Computed values

With PBEsol, we obtain for C1 Sn1 Zr2 (R-3m) a density of states N(E) averaged over approximately EF ± 0.2 eV of 0.529 states/eV per atom, a Fermi-surface average of vF of 4.687 10⁵ m/s, a shear modulus (VRH average) of 62.48 GPa, a polycrystalline Young's modulus (Hill) of 161.2 GPa, an elastic constant C11 of 220.9 GPa and an elastic constant C12 of 56.97 GPa. Experimentally, C1 Sn1 Zr2 (211 MAX phase, P63/mmc) has a Young's modulus of 178 GPa.
With PBEsol, we obtain for Al3 Au1 La1 (I4mm) a density of states N(E) averaged over approximately EF ± 0.2 eV of 0.253 states/eV per atom, a direction-averaged ωp of 4.085 eV, an in-plane Drude plasma frequency of 4.178 eV, a c-axis Drude plasma frequency of 3.892 eV, a direction-averaged resistivity scaling figure of merit (ρ0λ) of 22.05 10⁻¹⁶ Ω m² and a bulk resistivity × MFP, basal plane of 21.62 10⁻¹⁶ Ω m².
With r2SCAN, we obtain for Ir2 Ru4 Ta1 W1 (C2/m) a density of states N(E) averaged over approximately EF ± 0.2 eV of 0.781 states/eV per atom.
Calculations on Au1 Bi1 Pb1 (F-43m) (with the lattice vectors of AuSnBi) with rev-vdW-DF2 yield a density of states N(E) averaged over approximately EF ± 0.2 eV of 0.384 states/eV per atom and a Fermi-surface average of vF of 8.470 10⁵ m/s.
Calculations on As1 Ga2 In1 N2 (P3m1) with SOGGA yield a density of states N(E) averaged over approximately EF ± 0.2 eV of 0.121 states/eV per atom.
Calculations on Al2 As3 In2 N1 (Amm2) with r2SCAN+D3(BJ) yield a density of states N(E) averaged over approximately EF ± 0.2 eV of 0.094 states/eV per atom.
With LDA, we obtain for S2 Sn3 Te4 (P3m1) a density of states N(E) averaged over approximately EF ± 0.2 eV of 0.637 states/eV per atom.
Calculations on Ag1 In1 (P4/nmm) with WC yield a density of states N(E) averaged over approximately EF ± 0.2 eV of 0.399 states/eV per atom.
With HSE06+D3(BJ), we obtain for Cd1 I4 Ta1 (C2/m) a density of states N(E) averaged over approximately EF ± 0.2 eV of 0.528 states/eV per atom.
With r2SCAN, we obtain for C1 Hf1 Zr2 (Cmmm) a density of states N(E) averaged over approximately EF ± 0.2 eV of 0.547 states/eV per atom, a Fermi-surface average of vF of 4.196 10⁵ m/s, a direction-averaged ωp of 4.024 eV and a direction-averaged resistivity scaling figure of merit (ρ0λ) of 14.73 10⁻¹⁶ Ω m².
With HSE06, we obtain for Ba2 Rh2 Zn1 (R-3m) (under biaxial strain of -1.6% in the (0001) plane) a density of states N(E) averaged over approximately EF ± 0.2 eV of 0.412 states/eV per atom and a mean in-plane stress σ∥ (positive = tensile) of -2.298 GPa.
Calculations on Hf4 N4 Zr1 (I4/m) with LDA yield a density of states N(E) averaged over approximately EF ± 0.2 eV of 0.427 states/eV per atom.
With SCAN, we obtain for AuTeH (P-1) a density of states N(E) averaged over approximately EF ± 0.2 eV of 0.102 states/eV per atom.
With SG4, we obtain for Cu1 Pt4 Ta3 (Pmmm) (with the lattice vectors of Ta3Ru4Cu) a density of states N(E) averaged over approximately EF ± 0.2 eV of 0.687 states/eV per atom.
Calculations on Ag1 Au2 In2 Ni1 (C2) with HSE06 yield a density of states N(E) averaged over approximately EF ± 0.2 eV of 0.315 states/eV per atom.
Calculations on La3Cu (P4/mmm) with r2SCAN+D4 yield a density of states N(E) averaged over approximately EF ± 0.2 eV of 1.331 states/eV per atom and a Fermi-surface average of vF of 3.336 10⁵ m/s.
Calculations on D022 WNi3 with r2SCAN+rVV10 yield a density of states N(E) averaged over approximately EF ± 0.2 eV of 0.638 states/eV per atom and a Fermi-surface average of vF of 3.289 10⁵ m/s.
With PBEsol, we obtain for C3 Ta5 Zr1 (P3m1) a density of states N(E) averaged over approximately EF ± 0.2 eV of 0.431 states/eV per atom.
With r2SCAN+SOC, we obtain for BaNiPF (P4/nmm) (-0.8% biaxial strain in the (001) plane) a density of states N(E) averaged over approximately EF ± 0.2 eV of 0.383 states/eV per atom, an E_strain of 0.691 meV per atom and a mean in-plane stress σ∥ (positive = tensile) of -0.862 GPa.
Calculations on Cd2 Mg3 Sr1 (P6/mmm) with rev-vdW-DF2 yield a density of states N(E) averaged over approximately EF ± 0.2 eV of 0.540 states/eV per atom.
With r2SCAN, we obtain for Au3Sn2In (P-6m2) a density of states N(E) averaged over approximately EF ± 0.2 eV of 0.301 states/eV per atom.
With r2SCAN+SOC, we obtain for Cu4 Si2 Y1 (I4/mmm) a density of states N(E) averaged over approximately EF ± 0.2 eV of 0.284 states/eV per atom.
Calculations on MgZrZn2 (Amm2) with LDA yield a density of states N(E) averaged over approximately EF ± 0.2 eV of 0.574 states/eV per atom and a Fermi-surface average of vF of 4.345 10⁵ m/s.
Calculations on L12 AgCu3 with mBEEF (remark: doubtful) yield a density of states N(E) averaged over approximately EF ± 0.2 eV of 0.325 states/eV per atom and a Fermi-surface average of vF of 9.271 10⁵ m/s.